DFT results

According to ωB97X-D3(BJ), gaseous Se(OH)(OiPr)⁻ (doublet, anion of: hydroxo(isopropoxo)selenium) has a ZPVE of 2.988 eV.

According to r2SCAN ΔSCF on r2SCAN+rVV10 geometries, a C atom (bonded to H and 2 C; one of 3 alike) of intact adsorbed pyridine on clean Si(100)-p(2×2) surface with asymmetric dimers (coverage 0.85 per nm²) (remark: not checked against measurements) has an initial-state part of the C 1s shift (relative to C bonded to H and 2 C in gaseous pyridine, 1.39 and 1.39 Å from its heavy neighbours) of 1.94 eV.

At the optB88-vdW//rev-vdW-DF2 level, the reaction N₂H₄* + Cl* → NH₂NH* + HCl* on the Rh(111) surface (remark: the same calculation in rev-vdW-DF2 missed its lab check) shows an activation energy relative to the separately adsorbed reactants of 1.42 eV.

At the DD-r2SCAN + one-dimensional multiphonon theory with HSE06 coupling level, an Ir-on-Ga substitution (Ir_Ga) in GaInO₄Zn (space group P2/m) (with its cations ordered, net spin 0 μB at charge +2 and 1 μB at charge +1) (remark: a lower electronic state was found; other routes probably dominate; depends on where the coupling is taken; such values missed their lab check badly, and real capture can be far faster) shows a direct multiphonon electron capture cross-section at 300 K, charge state +2 of 3.5e-18 cm².

At the r2SCAN+rVV10 level, a surface Mo atom (bonded to H and 10 Mo, and to C of the adsorbate; level with the adsorbate-free surface's top heavy atom; one of 2 alike) beside intact adsorbed Pt(MeCp)Me3 on bare Mo(110) surface (coverage 0.89 per nm²) (remark: partly dissociated, with a bond stretched by over 18%) shows a r(Mo-H) of 2.02 angstrom, a shortest Mo–Mo bond length of 2.61 angstrom, a maximum bond distance r_max(Mo–Mo) of 3.17 angstrom and a d(Mo–C_ads) of 2.29 angstrom.

At the transition-state theory on r2SCAN+rVV10 level, the reaction O-H* + Ru(EtCp)2 → O-Ru(EtCp)* + EtCpH (Ru(EtCp)2 = bis(ethylcyclopentadienyl)ruthenium) on amorphous Al₂O₃ with 7.2×10¹⁴ OH/cm² (1.11 nm² cell, gas at 10 Pa) (remark: not checked against measurements; one patch of a glass that a learned potential made; the slab has a lower form) shows an Arrhenius activation energy for product desorption into the gas phase at 250 °C of 1.03 eV, a log10 of the prefactor of desorption of the gaseous product in s⁻¹ at 250 °C of 20.2 and a log10 k_des (k_des in s⁻¹) for the gaseous product at 250 °C of 10.3.

According to r2SCAN+rVV10, interstitial Ta in zinc-blende GaSb (space group F-43m) has a Q_Bader(Ta), q = +2 of 0.91 e and a Q_Bader(Ta), q = 0 of 0.79 e.

At the r2SCAN on HSE06 geometries level, Cu on Zn's site next to a vacancy of Zn in wurtzite ZnO (space group P63mc) (charge +1, spin 2, about C1 symmetry, nucleus: Cu with 4 O at 1.82 to 1.94 Å, part of the defect and with the most spin) (remark: not checked against measurements; the ground state is unsure; sensitive to the k-mesh; rough, as it's sensitive to the k-mesh) shows a ⁶³Cu NQCC (eQV_zz/h) of 34.7 MHz.

According to optB88-vdW on rev-vdW-DF2 geometries, an ordered monolayer of the carboxylic acid C12H24O2 (R-COOH → RCOO* + H*, R = undecyl, H* on a surface anion) on bare Cu₂O(111) surface (3.23 molecules per nm², 1 per cell) (remark: this kind of calculation missed its lab check; such changes were mostly too negative; a non-stoichiometric surface may be more stable; protons moved, so the layer isn't quite the equation's product; includes a rearrangement of the surface) has a surface-dipole contribution to the work function change on coating (vacuum-level step, no band bending) of -1.36 eV.

According to PBEsol (partly with r2SCAN force constants) + T-matrix and Boltzmann transport, a Zr-on-Al substitution (Zr_Al) in zinc-blende AlAs (space group F4̄3m) (charge +1, no free-carrier scattering, 1e20 defects/cm³) (remark: the same calculation in r2SCAN missed its lab check on dopants that give free carriers; the defect's scattering is probably a little low) has a mean defect-induced phonon scattering rate at 0.5 THz of 0.094 ns⁻¹, a mean defect-induced phonon scattering rate at 1 THz of 2.1 ns⁻¹, a mean defect-induced phonon scattering rate at 1.5 THz of 37 ns⁻¹, a mean defect-induced phonon scattering rate at 2 THz of 140 ns⁻¹, a mean defect-induced phonon scattering rate at 3 THz of 67 ns⁻¹ and a mean defect-induced phonon scattering rate at 4 THz of 52 ns⁻¹.

At the ωB97M-V//ωB97X-D3(BJ) level, the gas-phase dissociative electron attachment e⁻ + IrCp(C2H4)(CO) → Ir(C2H4)(CO)⁻ + Cp (remark: not checked against measurements) shows a 0 K thermochemical limit for the reaction of 2.68 eV.

At the optB88-vdW//rev-vdW-DF2 level, SiClF₂(a) → SiF₂(a) + Cl(a) on the Si-terminated (110) face of Mo₃Si (remark: not checked against measurements) shows a ΔEr (each adsorbed species calculated separately) of 0.38 eV.

According to LAK on r2SCAN geometries, an O atom (bonded to 1 In and 2 Ga at 1.84 to 2.12 Å) in In-Ga-Zn oxide (amorphous, 1:3:2 metal atomic ratio) (defect-free, quenched sample 2) (remark: such values missed their lab check; a learned potential made the glass) has a ¹⁷O quadrupolar coupling constant C_Q of 5.23 MHz.

At the LC-ωPBE-D3(BJ)/SMD//B3LYP-D4 with no outer waters level, the aqueous equilibrium [NbF4(OH)(H2O)] + HF ⇌ [NbF5(H2O)2] (remark: not checked against measurements, and ωB97M-V/SMD's mean absolute error on binding constants is 8.1 log units) shows a log K at 25 °C of 0.9.

At the HSE06//r2SCAN+rVV10 level, the removal of one surface atom as SiF3(g) on initially bare Si0.5Ge0.5(100), with buckled dimers (p(2×2)), after adsorbing 4.9 HF per nm² (1.23 nm² cell) (remark: not checked against measurements; a rebuilt layer, which a real surface needn't reach; an upper bound; one random arrangement of the alloy) shows an energy cost of removal at the easiest site found, with any ligands abstracted from the surface of 3.09 eV.

According to r2SCAN meta-GGA, H_i close to the Si(111)–SiO₂ boundary (2.0 Å into the amorphous SiO2 from interface 2, bonded to 1 O at charge +1, bonded to 1 H at charge -1, Fermi level at the VBM of Si, against H2 molecules) (remark: one site in one model; not checked against measurements) has an E_f (q = +1) of 0.78 eV.

At the ωB97M-V/SMD//B3LYP-D4 with no outer waters level, the reaction [Sn(H₂O)₅]²⁺ + C₃H₄N₂ ⇌ [Sn(C₃H₄N₂)(H₂O)₃]²⁺ + 2 H₂O in aqueous solution (ligand, in any protonation state: pyrazole) (remark: this method missed its lab check; the method's mean absolute error on like measurements is 8.1 log units) shows a log10 of the complex formation constant at 25 °C of 2.0 and a standard reaction free energy ΔG° at 25 °C of -11.2 kJ mol⁻¹.

At the r2SCAN ΔSCF on r2SCAN+rVV10 geometries level, a C atom (bonded to 3 H and C; C-C 1.47 Å) of intact adsorbed acetone on dehydrated amorphous SiO₂ with strained, exposed Si sites and 1.4 free OH/nm² (coverage 0.69 per nm²) (remark: its lab check passed, but had no case like this; one small patch, and a learned potential made the glass; the surface is metastable, as it has a lower form; at best metastable, as a reacted form is lower) shows a C 1s core-electron binding energy (CEBE) from the adsorbate-free substrate's vacuum level on a scale anchored to one measured line of 291.81 eV.

At the HSE06 on r2SCAN geometries level, a Ga atom (bonded to 4 O at 1.82 to 1.93 Å) in amorphous In-Ga-Zn oxide (In:Ga:Zn = 3:1:2) (defect-free, quenched sample 2) (remark: such values missed their lab check; a learned potential made the glass) shows a ⁷¹Ga quadrupolar coupling constant C_Q of 22.3 MHz.

According to rev-vdW-DF2, an ordered monolayer of the carboxylic acid C9H18O2 (R-COOH → RCOO* + ½ H2, R = octyl) on clean copper (111) surface (4.55 molecules per nm², 1 per cell) has a count of tail torsion angles in the gauche state of 0 per cell, a ⟨N_bonds⟩ (molecule–surface) of 2 per molecule and a mean bond length between adsorbate O and surface Cu of 1.99 angstrom.

According to r2SCAN meta-GGA, a C–H defect pair (C_O–Hᵢ) in ordered Hf₀.₅Zr₀.₅O₂ (space group Pc) (polar orthorhombic phase, Hf and Zr in alternate (001) planes, charge +1, at a 3-fold site of O, C1 symmetry, local vibrational mode: the 4th highest of 4, a bend or wag of H across its bond to C) (remark: the structure may be metastable in r2SCAN; may lie within the host's longitudinal optical band) has a proportion of the vibrational mode's kinetic energy localised on the hydrogen of the defect of 0.46, a proportion of the vibrational mode's kinetic energy localised on the carbon of the defect of 0.38 and a mode KE fraction on one Zr (2.12 Å from defect C) of 0.02.

At the HSE06 hybrid DFT level, an N vacancy near the interface of SiO2 on the polar faces of GaN (5.9 Å into the GaN from interface 2, the N face, (000-1), of GaN against SiO2, at a site bonded to 4 Ga) (remark: one site in one model; not converged with the cell's size; an unsure charge correction; this method missed its lab check) shows an effective correlation energy U_eff at charge state +2 of -0.33 eV.

According to ωB97M-V//ωB97X-D3(BJ), gaseous CrOF⁺ (cation of: fluorooxochromium) has a multiplicity of the most stable spin state of 3.

At the r2SCAN meta-GGA level, an O atom (bonded to 3 In; 2.91 Å from the defect) at an O vacancy holding one H (charge +1; as H on metal; the missing O was bonded to 4 In; nearest metals In at 2.2 Å, In at 2.3 Å, In at 2.5 Å, In at 2.7 Å and Zn at 2.9 Å) in amorphous In-Zn oxide (In:Zn = 5:1) (remark: not checked against measurements; a learned potential made the glass; without the cell's charged background, about 0.2 eV higher per unit of positive charge; with the core hole its sign may differ) shows an initial-state ΔBE(O 1s) vs. the O mean in the defect-free film of -0.54 eV and an initial-state contribution to the O 1s binding energy shift, referenced to the same atom with no defect present of 0.01 eV.